| Formula | Space group | Functional | Cohesive-energy reduction from diffusion quantum Monte Carlo [eV/atom] |
|---|---|---|---|
| trigonal AsISe | P3m1 | derived from diffusion Monte Carlo on cohesion (with LDA's fixed nodes, against r2SCAN+rVV10) | 0.25 |
| cubic Cs3Sb | Fm-3m | derived from diffusion Monte Carlo on cohesion (with LDA's fixed nodes, against r2SCAN+rVV10) | 0.13 |
| trigonal BrSbTe | P3m1 | derived from diffusion Monte Carlo on cohesion (with LDA's fixed nodes, against r2SCAN+rVV10) | 0.20 |
| trigonal AlBaHSi | P3m1 | derived from diffusion Monte Carlo on cohesion (with LDA's fixed nodes, against r2SCAN+rVV10) | 0.25 |
| 1T-S2Zr | P-3m1 | derived from diffusion Monte Carlo on cohesion (with LDA's fixed nodes, against r2SCAN+rVV10) | 0.14 |
| tetragonal ClF2Rb | P4/mmm | derived from diffusion Monte Carlo on cohesion (with LDA's fixed nodes, against r2SCAN+rVV10) | 0.17 |